- MgHfN2 [#166], under an applied pressure of 7.5 GPa: r2SCAN lowest optical phonon at the zone centre (negative if imaginary) 179.3 cm⁻¹
- YPt3P [#99]: PBEsol lowest optical phonon at the zone centre (negative if imaginary) 78.32 cm⁻¹
- NaRhCl6 [#148]: WC lowest optical phonon at the zone centre (negative if imaginary) 86.13 cm⁻¹
- YCu3As2 [P-3m1]: PET-OMAD-S (machine-learned potential) lowest optical phonon at the zone centre (negative if imaginary) 83.51 cm⁻¹